Simulation summary

At the HSE06 on r²SCAN geometries level, a Zn atom (bonded to 4 O; 3.62 Å from the defect) at an O vacancy (charge +2; the missing O was bonded to 3 In; nearest metals In at 2.0 Å, In at 2.3 Å, Zn at 3.3 Å, In at 3.3 Å and In at 3.6 Å) in indium zinc oxide (amorphous, 2 In per 1 Zn) (remark: such values missed their lab check; a learned potential made the glass; the structure isn't a minimum in HSE06; includes a lasting rearrangement of the glass) shows a quadrupole coupling C_Q of ⁶⁷Zn of -6.2 MHz.